Calculated properties

[PBE+D3(BJ)] SnGeSeS3 (space group #6): mixing enthalpy with respect to P2/m SnGeSe4 and P2/m SnGeS4 = 3.736 meV per atom